| Compound | Symmetry | Case | Functional | Remark | Static εr |
|---|---|---|---|---|---|
| HfSiC2 | P63mc | at 7.5 GPa | DFT-PBEsol | doubtful | 19.0 |